Computed values

- Au9InSb2 (P-3m1): r2SCAN+rVV10 E_form 0.04 eV atom⁻¹
- Sc2AuGa3 (P3m1): r2SCAN volume 18.3 Å³ per atom
- spinel CdIn2O4, (110) biaxial strain, ε = +2%: PBEsol (remark: doubtful) direction-averaged optical dielectric constant 5.194, static refractive index n(0) averaged over directions 2.279
- RhNiMgIn (Pmmm): r2SCAN density of states within about 0.4 eV of the Fermi energy 0.351 states/eV per atom, max. Γ phonon freq. (computed cell) 325.6 cm⁻¹
- AcCuTeO6 (P312), [11-20], [0001] shear strain component = +1.2%: r2SCAN+rVV10 magnetic moment 0.22 μB per atom
- NbMoRhAl (P4mm): PBEsol lowest optical-branch frequency at the BZ center (negative for an imaginary mode) 65.95 cm⁻¹
- pyrochlore Lu2Ti2O7, uniaxial strain ∥ [001]: +1%, transverse dimensions constant: PET-OMAD-S+D3(BJ) (machine-learned potential) energy relative to the unstrained structure 1.612 meV per atom, axial stress under uniaxial loading (tensile positive) 4.523 GPa
- Ba2MgS2Br2 (I4/mmm), +1% biaxial strain in the (100) plane: r2SCAN energy relative to the unstrained structure 1.369 meV per atom, mean in-plane stress σ∥ (positive = tensile) 0.730 GPa
- ZrZnGa2 (P4/mmm): HSE06 E_form -0.55 eV atom⁻¹
- BePbSn2Te4 (P2/m): r2SCAN volume 30.0 Å³ per atom
- Ca3NbN3 (Cmcm): PBEsol S-wave velocity of the polycrystalline material 3.584 km/s, Debye characteristic temperature from elastic data 464.8 K
- NaCuSe (P63/mmc): PBEsol (remark: doubtful: the gap is so narrow that the bands may be inverted) electron band mass 0.05 m₀
- Mg2YFe2 (I4/mmm): r2SCAN+SOC density of states within about 0.2 eV of the Fermi energy 0.574 states/eV per atom, largest atomic spin magnetic moment 2.520 μ_B, magnitude of the largest atomic orbital magnetic moment 0.052 μ_B
- BaSrPt (I4mm): r2SCAN E_form -0.62 eV atom⁻¹
- B2 CoFe: HISS (remark: without LO-TO splitting) top zone-centre optical mode 284 cm⁻¹
- Ni4TeS3 (Pm), -0.75% uniaxial strain along [100]: LDA density of states within about 0.2 eV of the Fermi energy 0.721 states/eV per atom